compound & case & method & remark & site-averaged initial-state O 1s CLBE shift relative to the same sites without the defect [eV] \\
\hline
reduced-density amorphous InGaZnO$_{4}$ (ρ = 5.24 g cm⁻³) & 12 O atoms (those within 4 Å of the defect) at an O vacancy holding one H (charge +1; as H on metal; the missing O was bonded to 1 Ga and 2 Zn; nearest metals Ga at 1.6 Å, Zn at 2.0 Å, Zn at 2.1 Å, Zn at 3.4 Å and Ga at 3.6 Å) & r²SCAN & not checked against measurements; a learned potential made the glass; without the cell's charged background, about 0.2 eV higher per unit of positive charge & 0.13 \\